formula, case, method, remark, result
"BAs:Mg (F-43m, [Mg] = 1.1×10²¹ cm⁻³, 3.12% of the B sublattice)", "neutral dopants in a periodic supercell, undoped r2SCAN lattice parameters, without SOC", HSE06 on r²SCAN geometries, not checked against measurements, Fermi level below the valence band edge 0.310 eV; Fermi level below the conduction band edge 1.911 eV
Te-site-doped CdTe (F-43m) with 2.3×10²⁰ As atoms per cm³ (1.56% of that sublattice), "ordered doping with neutral centers, lattice parameters constrained to undoped r2SCAN+rVV10 values, excluding spin-orbit coupling", LAK on r²SCAN geometries, not checked against measurements, Fermi level below the valence band edge 0.074 eV; Fermi level below the conduction band edge 1.440 eV
Ga-site-doped GaSb (F-43m) with 5.5×10²⁰ Hg atoms per cm³ (3.12% of that sublattice), "ordered doping with neutral centers, lattice parameters constrained to undoped r2SCAN+rVV10 values, excluding spin-orbit coupling", TASK on r²SCAN geometries, not checked against measurements, Fermi level below the valence band edge 0.257 eV; Fermi level below the conduction band edge 1.070 eV
InAs (F-43m) with Ca on 6.25% of the In sites (1.1×10²¹ cm⁻³), "periodic array of neutral dopants, at the undoped r2SCAN+rVV10 lattice, no spin-orbit coupling", LAK on r²SCAN geometries, not checked against measurements, Fermi level below the valence band edge (undoped host with as many holes in rigid bands) 0.273 eV; density of states at the Fermi level (undoped host with as many holes in rigid bands) 6.5e+21 per eV per cm³
Al-site-doped AlP (F-43m) with 7.6×10²⁰ Be atoms per cm³ (3.12% of that sublattice), "neutral dopants in a periodic supercell, undoped r2SCAN lattice parameters, without SOC", LAK on r²SCAN geometries, not checked against measurements, Fermi level below the valence band edge (undoped host with as many holes in rigid bands) 0.129 eV; density of states at the Fermi level (undoped host with as many holes in rigid bands) 8.6e+21 per eV per cm³
InAlP2 (P-4m2) with Cd on 3.12% of the In sites (3.4×10²⁰ cm⁻³), "ordered alloy, periodic array of neutral dopants, at the undoped r2SCAN lattice, no spin-orbit coupling", DFT-r2SCAN, not checked against measurements, Fermi level below the valence band edge 0.131 eV; Fermi level below the conduction band edge 2.010 eV
Ga-site-doped GaP (F-43m) with 7.7×10²⁰ Cd atoms per cm³ (3.12% of that sublattice), "neutral dopants in a periodic supercell, undoped r2SCAN lattice parameters, without SOC", HSE06 on r²SCAN geometries, not checked against measurements, Fermi level below the valence band edge 0.204 eV; Fermi level below the conduction band edge 2.380 eV
"BAs:C (F-43m, [C] = 2.3×10²¹ cm⁻³, 6.25% of the As sublattice)", "neutral dopants in a periodic supercell, undoped r2SCAN lattice parameters, without SOC", HSE06 on r²SCAN geometries, not checked against measurements, Fermi level below the valence band edge 0.587 eV; Fermi level below the conduction band edge 2.342 eV
arsenic-doped 2H-MoS2 (P63/mmc) at a doping level of 5.8×10²⁰ atoms/cm³ (1.56% S-site substitution), "layered bulk, neutral dopants in a periodic supercell, undoped r2SCAN+rVV10 lattice parameters, without SOC", HSE06 on r²SCAN+rVV10 geometries, not checked against measurements, Fermi level below the valence band edge (undoped host with as many holes in jellium) 0.356 eV
BAs (F-43m) with Be on 1.56% of the B sites (5.7×10²⁰ cm⁻³), "periodic array of neutral dopants, at the undoped r2SCAN lattice, no spin-orbit coupling", TASK on r²SCAN geometries, not checked against measurements, Fermi level below the valence band edge 0.278 eV; Fermi level below the conduction band edge 1.810 eV
Zn-site-doped ZnSe (F-43m) with 6.9×10²⁰ Li atoms per cm³ (3.12% of that sublattice), "neutral dopants in a periodic supercell, undoped r2SCAN lattice parameters, without SOC", HSE06 on r²SCAN geometries, not checked against measurements, Fermi level below the valence band edge (undoped host with as many holes in rigid bands) 0.147 eV; density of states at the Fermi level (undoped host with as many holes in rigid bands) 7.1e+21 per eV per cm³
P-site-doped GaP (F-43m) with 3.9×10²⁰ C atoms per cm³ (1.56% of that sublattice), "neutral dopants in a periodic supercell, undoped r2SCAN lattice parameters, without SOC", LAK on r²SCAN geometries, not checked against measurements, Fermi level below the valence band edge (undoped host with as many holes in jellium) 0.131 eV